tetragonal Fe2ZnAl (space group I-4m2), (1 0 0) face, 3.6 Å film by PBEsol+SOC → net spin moment 1.0 μB per atom
monoclinic Ag2Cr2SiS6 (space group C2/m), (0 1 0) face, 5.1 Å film by r²SCAN (remark: not the ground state) → ⟨dNN⟩ 2.335 Å, separation of the film's two opposite outermost atomic planes 3.360 Å, minimum nearest-neighbour distance 2.295 Å